Crystal; Symmetry; Functional; Harmonic mean of the directional hole effective masses [m_e]
InScN2; R3m; PBE; 0.931